Computed values

Task: estimate the r2SCAN result for rhombohedral Rb₄NaF₆ (R3̄c).
Answer: Drude plasma frequency 0.30 eV, vF,rms 0.24 ×10⁵ m/s, electrical resistivity times electron MFP 146 ×10⁻¹⁶ Ω m², ωp,min 0.28 eV, maximum plasma frequency 0.34 eV and ρλ along the most favorable axis 116 ×10⁻¹⁶ Ω m²

Q: What does r2SCAN+rVV10 give for monoclinic Ca₃BiP (P2₁/m)?
A: The energy above hull (E_hull) is 75 meV per atom, the energy of cohesion is 3.70 eV/atom, the D_calc is 3.79 g/cc and the DFT+SOC formation energy is -1.137 eV/atom.